Calculated properties

Calculations on Sc₂InSe (space group R3m) with PET-OMAD-S (machine-learned potential) yield a polycrystalline shear modulus in the Voigt-Reuss-Hill approximation of 37.54 GPa, an isotropic Young's modulus in the Voigt–Reuss–Hill (VRH) scheme of 95.93 GPa, an elastic constant C11 of 109.4 GPa, an elastic constant C12 of 46.58 GPa, an elastic constant C13 of 51.55 GPa and an elastic constant C33 of 132.3 GPa.
With MACE-MPA-0 (machine-learned potential), we obtain for Hf2PdPtGe2 (space group Pmc21) a polycrystalline shear modulus in the Voigt-Reuss-Hill approximation of 76.72 GPa, an isotropic Young's modulus in the Voigt–Reuss–Hill (VRH) scheme of 201.5 GPa, a ν (Hill average) of 0.314, a polycrystalline P-wave velocity of 4.649 km/s, a transverse elastic wave velocity in the polycrystal of 2.423 km/s and an elastic Debye temperature θD of 313.8 K.
With MACE-MPA-0 (machine-learned potential), we obtain for Ru₇Co (space group P6̄m2) a polycrystalline shear modulus in the Voigt-Reuss-Hill approximation of 192.1 GPa, an isotropic Young's modulus in the Voigt–Reuss–Hill (VRH) scheme of 480.7 GPa, an elastic constant C11 of 619.6 GPa, an elastic constant C12 of 186.0 GPa, an elastic constant C13 of 176.5 GPa and an elastic constant C33 of 579.3 GPa.
With r2SCAN+D3(BJ), we obtain for Sr₂MgCl₆ (space group C2/m) a polycrystalline shear modulus in the Voigt-Reuss-Hill approximation of 15.57 GPa, an isotropic Young's modulus in the Voigt–Reuss–Hill (VRH) scheme of 39.84 GPa and a ν (Hill average) of 0.279.
With Stillinger-Weber (force field), we obtain for Cd₂Zn₂SeTe₃ (space group Fmm2) a polycrystalline shear modulus in the Voigt-Reuss-Hill approximation of 23.36 GPa, an isotropic Young's modulus in the Voigt–Reuss–Hill (VRH) scheme of 61.16 GPa, a ν (Hill average) of 0.309, a polycrystalline P-wave velocity of 3.832 km/s, a transverse elastic wave velocity in the polycrystal of 2.014 km/s and an elastic Debye temperature θD of 217.1 K.
With PET-OMat-S (machine-learned potential), we obtain for Hf₄MnFe₃ (space group P4/mmm) a polycrystalline shear modulus in the Voigt-Reuss-Hill approximation of 78.36 GPa, an isotropic Young's modulus in the Voigt–Reuss–Hill (VRH) scheme of 203.2 GPa, an elastic constant C11 of 323.1 GPa, an elastic constant C12 of 91.15 GPa, an elastic constant C13 of 87.12 GPa and an elastic constant C33 of 320.0 GPa.
Calculations on Pd6BBi2 (space group Fm-3m) with PET-OMat-S (machine-learned potential) yield a polycrystalline shear modulus in the Voigt-Reuss-Hill approximation of 16.38 GPa, an isotropic Young's modulus in the Voigt–Reuss–Hill (VRH) scheme of 46.95 GPa, an elastic constant C11 of 139.9 GPa, an elastic constant C12 of 105.0 GPa, an elastic constant C44 of 15.71 GPa and a ν (Hill average) of 0.433.
Calculations on TiTaSi (space group I4/mmm) with PET-OMAD-S (machine-learned potential) yield a polycrystalline shear modulus in the Voigt-Reuss-Hill approximation of 47.50 GPa, an isotropic Young's modulus in the Voigt–Reuss–Hill (VRH) scheme of 129.2 GPa, an elastic constant C11 of 181.8 GPa, an elastic constant C12 of 171.8 GPa, an elastic constant C13 of 92.09 GPa and an elastic constant C33 of 317.4 GPa.
With SevenNet-l3i5 (machine-learned potential), we obtain for Cu₂CdGeTe₄ (space group Ama2) a polycrystalline shear modulus in the Voigt-Reuss-Hill approximation of 15.62 GPa, an isotropic Young's modulus in the Voigt–Reuss–Hill (VRH) scheme of 41.96 GPa, a ν (Hill average) of 0.343, a polycrystalline P-wave velocity of 3.358 km/s, a transverse elastic wave velocity in the polycrystal of 1.642 km/s and an elastic Debye temperature θD of 177.8 K.
Calculations on AgTaO3 (space group Pm-3m) (on the lattice of KTaO3) with PET-OMat-S (machine-learned potential) yield a polycrystalline shear modulus in the Voigt-Reuss-Hill approximation of 79.58 GPa, an isotropic Young's modulus in the Voigt–Reuss–Hill (VRH) scheme of 209.0 GPa, an elastic constant C11 of 365.3 GPa, an elastic constant C12 of 96.79 GPa, an elastic constant C44 of 55.28 GPa and a ν (Hill average) of 0.313.
With PET-OMat-S (machine-learned potential), we obtain for CaScPd2As2 (space group P-3m1) a polycrystalline shear modulus in the Voigt-Reuss-Hill approximation of 28.02 GPa, an isotropic Young's modulus in the Voigt–Reuss–Hill (VRH) scheme of 75.36 GPa, an elastic constant C11 of 148.5 GPa, an elastic constant C12 of 77.37 GPa, an elastic constant C13 of 58.62 GPa and an elastic constant C33 of 84.83 GPa.
With DFT-PBEsol, we obtain for MnGe₄Te₅ (space group I4) (remark: not the ground state) a polycrystalline shear modulus in the Voigt-Reuss-Hill approximation of 32.91 GPa, an isotropic Young's modulus in the Voigt–Reuss–Hill (VRH) scheme of 81.06 GPa, an elastic constant C11 of 137.1 GPa, an elastic constant C12 of 25.83 GPa, an elastic constant C13 of 2.60 GPa and an elastic constant C33 of 120.5 GPa.